Calculated properties

According to r²SCAN+rVV10 shifted to the HSE06 gap, C14H15ClN2OPd [P-1, triclinic] has a refractive index at long wavelengths of 1.84, an electronic permittivity of 3.39, a refractive index at 589 nm of 1.91, a birefringence at long wavelengths of 0.336, a birefringence at 589 nm of 0.399 and a Abbe number of 16.
According to r²SCAN+rVV10 shifted to the HSE06 gap, LiMgBr3 [C2/m] has a refractive index at long wavelengths of 1.84, an electronic permittivity of 3.37, a refractive index at 589 nm of 1.87, a birefringence at long wavelengths of 0.006, a birefringence at 589 nm of 0.006 and a Abbe number of 37.
At the r²SCAN shifted to the HSE06 gap level, LiBe2AsH2 [P21/m] shows a refractive index at long wavelengths of 2.26, an electronic permittivity of 5.09, a refractive index at 589 nm of 2.37, a birefringence at long wavelengths of 0.190, a birefringence at 589 nm of 0.239 and a Abbe number of 16.
At the r²SCAN+rVV10 shifted to the HSE06 gap level, SiS2 [P21/c, monoclinic] shows a refractive index at long wavelengths of 2.14, an electronic permittivity of 4.58, a refractive index at 589 nm of 2.20, a birefringence at long wavelengths of 0.106, a birefringence at 589 nm of 0.116 and a Abbe number of 25.
According to r²SCAN+rVV10 shifted to the HSE06 gap, K5Se3 [I4/m, tetragonal] has a refractive index at long wavelengths of 1.93, an electronic permittivity of 3.73, a refractive index at 589 nm of 2.01, a birefringence at long wavelengths of 0.129, a birefringence at 589 nm of 0.184 and an onset of direct absorption at 1 per μm of 3.59 eV.
At the r²SCAN+U shifted to the HSE06 gap level, Mg2SnVO6 [P1, triclinic] shows a refractive index at long wavelengths of 2.02, an electronic permittivity of 4.08, a refractive index at 589 nm of 2.09, a birefringence at long wavelengths of 0.091, a birefringence at 589 nm of 0.100 and a Abbe number of 17.
At the r²SCAN shifted to the HSE06 gap level, RbCrO3Cl [P21/c, monoclinic] shows a refractive index at long wavelengths of 1.83, an electronic permittivity of 3.34, a refractive index at 589 nm of 1.88, a birefringence at long wavelengths of 0.065, a birefringence at 589 nm of 0.071 and a Abbe number of 21.
According to r²SCAN+rVV10 shifted to the HSE06 gap, C28H20CoN8O12 [C2] has a refractive index at long wavelengths of 1.73, an electronic permittivity of 2.98, a refractive index at 589 nm of 1.77, a birefringence at long wavelengths of 0.239, a birefringence at 589 nm of 0.265 and an onset of direct absorption at 1 per μm of 2.67 eV.
According to r²SCAN+U shifted to the HSE06 gap, BaBe2VF8 [R-3] has a refractive index at long wavelengths of 1.48, an electronic permittivity of 2.19, a refractive index at 589 nm of 1.49, a birefringence at long wavelengths of 0.005, a birefringence at 589 nm of 0.005 and a Abbe number of 100.
According to r²SCAN+U shifted to the HSE06 gap, CaV2O4 [P21/c, monoclinic] has a refractive index at long wavelengths of 2.16, an electronic permittivity of 4.65, a refractive index at 589 nm of 2.25, a birefringence at long wavelengths of 0.101, a birefringence at 589 nm of 0.141 and a Abbe number of 12.
At the r²SCAN shifted to the HSE06 gap level, NaBa3PaO6 [R-3c, rhombohedral] shows a refractive index at long wavelengths of 1.87, an electronic permittivity of 3.50, a refractive index at 589 nm of 1.90, a birefringence at long wavelengths of 0.004, a birefringence at 589 nm of 0.004 and a Abbe number of 43.
At the r²SCAN shifted to the HSE06 gap level, Tb2Hf2O5S2 [I4/mmm] shows a refractive index at long wavelengths of 2.18, an electronic permittivity of 4.77, a refractive index at 589 nm of 2.25, a birefringence at long wavelengths of 0.000, a birefringence at 589 nm of 0.006 and a Abbe number of 25.
According to r²SCAN+rVV10 shifted to the HSE06 gap, Rb3Pr2YSe6 [C2/m] has a refractive index at long wavelengths of 2.27, an electronic permittivity of 5.13, a refractive index at 589 nm of 2.42, a birefringence at long wavelengths of 0.118, a birefringence at 589 nm of 0.165 and a Abbe number of 10.
At the r²SCAN shifted to the HSE06 gap level, Cs2AgClF8 [Immm, orthorhombic] shows a refractive index at long wavelengths of 1.68, an electronic permittivity of 2.81, a refractive index at 589 nm of 1.71, a birefringence at long wavelengths of 0.350, a birefringence at 589 nm of 0.390 and a Abbe number of 28.
At the r²SCAN shifted to the HSE06 gap level, Mg2WMoN4 [P-6m2] shows a refractive index at long wavelengths of 3.15, an electronic permittivity of 9.94, a refractive index at 589 nm of 3.51, a birefringence at long wavelengths of 0.728, a birefringence at 589 nm of 1.069 and an onset of direct absorption at 1 per μm of 2.29 eV.
At the r²SCAN shifted to the HSE06 gap level, Cs2Li2PuO6 [R-3m, rhombohedral] shows a refractive index at long wavelengths of 1.94, an electronic permittivity of 3.77, a refractive index at 589 nm of 2.03, a birefringence at long wavelengths of 0.014, a birefringence at 589 nm of 0.010 and an onset of direct absorption at 1 per μm of 3.63 eV.